Simulation summary

With DFT-PBE, we obtain for BaO6PbSn2 (P4/mmm) a formation energy of -1.8 eV/atom.
With DFT (LDA), we obtain for MnP-type nickel monosilicide (Pnma) (remark: doubtful: it includes the strain energy of another functional's geometry) an energy relative to the P213 structure of -106.5 meV/atom.
Calculations on Cu2InO4Sc (P-3m1) (-1% biaxial strain in the (0001) plane) with PET-OMAD-S+D3(BJ) (machine-learned potential) yield a volume of 13 Å³/atom.
With r2SCAN+rVV10, we obtain for ordered Ge0.5Si0.5C (P-6m2) a formation energy of 0.5 eV/atom.